DFT results

We ran LC-ωPBE-D3(BJ)/SMD//B3LYP-D4 on the aqueous cleavage of the Si-O bond of SiF3-OGe(OH)3 (a cluster model of SiGe's oxide) by H3PO4 (3 further explicit waters, etchant at 1 mol/L, associative path) (remark: this method missed its lab check) and found that its ΔG of TS1 for Si-O bond formation at 25 °C with respect to the separate reactants is 15.7 kJ mol⁻¹ and its free energy of intermediate 1 (adduct) at 25 °C with respect to the separated reactants is -6.6 kJ mol⁻¹.
When *NH3 → *NH2 + *H on Rh(111) predosed with fluorine to 11.9 atoms nm⁻² (surface cell area 1.01 nm²) is calculated with optB88-vdW//rev-vdW-DF2 (remark: not checked against measurements; the layer rearranges into a higher form than its reference, and a lower one may exist), the ΔE of reaction with adsorbates at infinite separation is 2.30 eV.
When the reaction SiH4* → SiH3* + H* on Si-terminated CoSi2(111) precovered with 2.7 Me-amd per nm² (1.49 nm² cell, Me-amd: N,N'-dimethylacetamidinate) is calculated with RPBE//rev-vdW-DF2 (remark: not checked against measurements; the layer rearranges into a lower form than its reference; the layer has a lower arrangement that the search missed), the ΔE of reaction with adsorbates at infinite separation is -0.92 eV.
When the polar orthorhombic Pca21 phase of HfO2 in which yttrium replaces 6.25% of the cations, filling consecutive cation planes normal to c one at a time, and 1.56% of the oxygen atoms are removed for charge balance (Hf30Y2O63 cell relaxed to zero stress, spatially uniform P reversal passing through the tetragonal configuration) is calculated with LDA (remark: not checked against measurements), the ferroelectric switching barrier is 64.0 meV per formula unit and the energy offset of the reversed-polarization state from the starting state, without dopant migration is 17.4 meV per formula unit.
When the reaction Si2H5* → SiH2* + SiH3* (decomposition of an adsorbed fragment; the group's SiH3 moves to a surface Ge atom that is three or more bonds from its site, and its Si atom bonds to a surface Ge atom that is two bonds from its site) at the two atoms of one dimer (Ge-Si2H5 and Ge-H) on otherwise clean Ge(001)-2×1 (2.56 nm² cell) is calculated with r2SCAN+rVV10 (remark: this method missed its lab check on barriers; a higher saddle may lie on the way; a lower path may exist; a state with two lone dangling bonds may have a lower, spin-polarized form; other bonds change too; the reference surface relaxed to a lower form), the energy barrier is 2.17 eV and the reverse barrier is 2.05 eV.
When *H2O + *I → *HI + *OH on ZrAl3(110) (D0₂₃, Al-terminated) is calculated with optB88-vdW//rev-vdW-DF2 (remark: not checked against measurements), the ΔE of reaction with adsorbates at infinite separation is 0.46 eV.
When an O atom (neighbours Ga at 1.84 Å (which has 5 O), Ga at 1.85 Å (3 O), Zn at 2.04 Å (5 O); 3.39 Å from the defect) at an O vacancy with two H 2.3 and 2.4 Å away (charge +1; as H2; the missing O was bonded to 3 Ga; the metals nearest to the vacant site are Ga at 1.7 Å, Ga at 2.6 Å, Ga at 2.8 Å, Ga at 2.9 Å and Ga at 3.4 Å) in amorphous Ga-Zn-O with Ga:Zn = 5:1 is calculated with r2SCAN (remark: a learned potential made the glass; this form is never the stable one in HSE06), the s-projected atomic spin population (PAW sphere) is 0.007 electrons and the α minus β p-electron population in the atom's PAW sphere is 0.064 electrons.
We ran r2SCAN on HSE06 geometries on a strontium substitutional on aluminum in AlN (charge +1, spin 1, about Cs symmetry, nucleus: Al with 4 N at 1.87 to 1.90 Å, 4.5 Å from the atom with the most spin, mean of 2 alike) (remark: the isotropic part lacks core polarization) and found that its ²⁷Al Fermi contact coupling A_iso is 2.76 MHz and its ²⁷Al anisotropic hyperfine constant b (A∥ = a + 2b) is 0.94 MHz.
When a tantalum substitutional on titanium in rutile TiO2 in P42/mnm (charge 0, spin 1/2, about C2v symmetry, nucleus: Ta with 6 O at 1.96 to 1.99 Å, part of the defect, 8.86 Å from the atom with the most spin) is calculated with r2SCAN on HSE06 geometries (remark: the defect's images may have set the spin's place), the integrated spin magnetization in the atom's Voronoi volume is 0.002 electrons.
When Si2H6 adsorbed on Si-terminated IrSi(011) (axes b < a < c) precovered with 2.5 CH2CHCH2 per nm² (surface cell area 1.57 nm²) is calculated with RPBE//rev-vdW-DF2 (remark: the same calculation in rev-vdW-DF2 missed its lab check on clean surfaces; it may split as it lands), the binding energy to the surface (negative if bound) is 0.26 eV.
When the band of the bend of OH bonded to Si (mixed with the bend of OH bonded to Ge; the highest in wavenumber of 3 such; one mode per cell) at the reacting site before the step Ge-O-H* + Hf(NMe2)4 → Ge-O-Hf(NMe2)3* + HNMe2 (earlier: GeCl4 binds at O-H and loses Cl as HCl, then H2O replaces the grafted group's Cl with OH, releasing HCl (three times)) on hydroxylated α-cristobalite SiO2(101) (single silanols, 4.9 OH/nm²) (cell area 1.6 nm²) is calculated with r2SCAN+rVV10 (remark: not checked against measurements), the per-cell infrared absorption intensity for light polarized normal to the surface is 20 km/mol.
We ran HSE06-D3(BJ)//r2SCAN+rVV10 on the ligand transfer O* + Hacac → O-H* + acac*, which hands acac to a top La atom (originally bonded to 6 O) on adsorbate-free hexagonal La2O3(0001) surface (1.20 nm² surface cell) (remark: not checked against measurements) and found that its pre-reaction adsorption energy, negative for a bound state is -1.20 eV and its ΔE from the separated reactants to the product is -2.05 eV.
When the reaction of SiF3-OH with H3PO4 in water that breaks the Si-O bond (with 3 extra explicit water molecules and 1 M etchant, via an associative route) is calculated with ωB97M-V/SMD//B3LYP-D4 (remark: this method missed its lab check; no saddle was found, so a constrained structure stands in for it), the relative Gibbs energy of TS3 (Si-O scission, 25 °C, separated reactants = 0) is 42.0 kJ mol⁻¹.
We ran r2SCAN on a Zn atom (bonded to 3 O; to 4 O without the defect; 1.80 Å from the defect) at an O vacancy holding one H (charge -1; as H on metal; the missing O was bonded to 3 In and 1 Zn; nearest metals Zn at 1.8 Å, In at 1.9 Å, Zn at 2.0 Å, In at 2.8 Å and In at 3.7 Å) in amorphous In-Zn-O with In:Zn = 1:3 (remark: such values missed their lab check; a learned potential made the glass; it may ionize in a larger cell; metals trap two of the electrons, and in HSE06 such forms are almost never as stable as charge +1; includes a lasting rearrangement of the glass) and found that its ⁶⁷Zn C_Q is 19.8 MHz and its η (EFG) is 0.34.
We ran HSE06 on an As vacancy with extra N near the As-terminated GaAs(001)/Al2O3 interface (distance from interface 1 0.7 Å, within GaAs, upper (001) face ending in As and adjoining Al2O3) (remark: one site in one model) and found that its net magnetic moment (spin only) in charge state 0 is 0.00 μ_B, its d(N–Al), shortest bond of the N atom, q = 0 is 1.833 Å and its q_IAO(N), charge state 0 is -1.03 e.
When a parallel bilayer of GaS in AbbA BccB stacking (at +4% biaxial strain, sites lettered from the bottom, anions in capitals) is calculated with rev-vdW-DF2 with spin-orbit coupling (remark: not checked against measurements), the ⟨φ⟩_top − ⟨φ⟩_bottom (layer averages of the electrostatic potential at the atoms) is -1.3 mV.
When a supported Al_6 cluster on bare RuAl(110) (most favorable adsorption geometry found, cluster unreacted with the surface) is calculated with RPBE (remark: the same calculation in r2SCAN+rVV10 missed its lab check; a larger cell may hold a lower, longer shape), the average adatom–adatom binding energy per atom of the cluster, isolated-adatom reference (positive = attractive) is 0.02 eV, the energy to remove one atom from the cluster as an isolated adatom is 0.13 eV, the energy per atom relative to the bulk metal is -0.63 eV, the binding energy per atom relative to free atoms (positive = bound) is 3.79 eV, the E_4 + E_2 − E_N (adsorbed clusters, N the total number of atoms) is 0.17 eV and the E_3 + E_3 − E_N (adsorbed clusters, N the total number of atoms) is -0.03 eV.
When amorphous In-Zn oxide (In:Zn = 5:1) (defect-free) is calculated with LAK on r2SCAN geometries (remark: such values missed their lab check, which had only other elements; a learned potential made the glass), the average magnitude of the ¹¹⁵In quadrupole coupling constant C_Q (mean of 7 melt-quenched structures) is 201 MHz, the mean absolute ¹¹⁵In quadrupolar coupling constant C_Q (minimum of 7 quenched samples) is 186 MHz, the mean absolute C_Q(¹¹⁵In), max. of 7 quenched samples is 208 MHz and the 1σ spread of the average magnitude of the ¹¹⁵In nuclear quadrupole coupling constant (C_Q) over 7 quenched structures is 8 MHz.
When a Hf atom (bonded to 4 Cl, and to 2 Pt of the surface) of intact adsorbed HfCl4 on bare Pt(111) slab (θ = 0.94 nm⁻²) is calculated with PBEsol ΔSCF on r2SCAN+rVV10 geometries (remark: not checked against measurements; less sure for a transition metal in a compound), the work-function-corrected Hf 4f7/2 binding energy shift vs. Hf with 4 bonded Cl neighbours in HfCl4 vapour (Φ of the adsorbate-free surface added) is -2.51 eV.
We ran RPBE//rev-vdW-DF2 on the reaction Ni(acac)2(g) + 5 AlH(CH3)2(g) → NiAl3(s) + 2 Al(acac)(CH3)2(g) + 5/2 H2(g) + 6 CH3(g) (acac: acetylacetonate) (remark: this method missed its lab check, putting depositions too far uphill) and found that its ZPE-uncorrected reaction energy (electronic energies only) is 2.29 eV, its Gibbs reaction energy at 200 °C, all gases at 1 bar each is -0.22 eV, its Gibbs reaction energy at 300 °C, all gases at 1 bar each is -0.67 eV and its Gibbs reaction energy at 400 °C, all gases at 1 bar each is -1.12 eV.
We ran rev-vdW-DF2 on a single Mg adatom on TiN(111), with a full layer of NH in the places of the next N (remark: the same calculation in r2SCAN+rVV10 missed its lab check on metal adatoms; an idealized termination) and found that its adatom adsorption energy E_ads (gas-phase atom as zero, negative if bound) is -1.365 eV.
When the oxygen–oxygen complex (O_i–O_i) in α-Al2O3 in R-3c (C1-symmetric defect with net charge +2) is calculated with HSE06 at r2SCAN's lattice, the smallest bond length r(O–O) in the defect center is 1.303 Å and the 2nd shortest O-O bond at the defect site is 1.370 Å.
When an ordered monolayer of the phosphonic acid C10H6F17O3P (R-PO(OH)2 → RPO3* + H2, R = 1H,1H,2H,2H-perfluorodecyl) on adsorbate-free Co(0001) surface (molecules packed at 3.81 per nm², 2 to a cell) is calculated with rev-vdW-DF2 (remark: not checked against measurements; uncertain by about 0.2 μB), the adsorption-induced change in the spin magnetic moment of the ferromagnetic slab is 0.2 μB per molecule.
We ran PBEsol ΔSCF on r2SCAN+rVV10 geometries on an F atom (in C5H3F6O2; bonded to C; one of 6 alike) of reacted hexafluoroacetylacetone (enol) (turned into C5H3F6O2 (with H from the slab, on Si)) on Si(110):H with a single H on every topmost Si atom (θ = 0.80 nm⁻²) (remark: its lab check passed, but had no case like this; other products may be lower) and found that its F 1s binding energy (referenced to the vacuum level of the adsorbate-free surface, calibrated to one measured line) is 692.96 eV.